Computed values

When solid Mg(C8H21N2Si)2 (C8H21N2Si has SMILES CN(C)CCC[N-][Si](C)(C)C) (molecular crystal, space group P-1, 4 formula units per primitive cell) is calculated with rev-vdW-DF2, the mean Mg-N bond length is 2.097 Å, the shortest intermolecular H-H contact is 2.15 Å, the shortest intermolecular C-H contact is 2.78 Å and the shortest intermolecular C-C contact is 3.45 Å.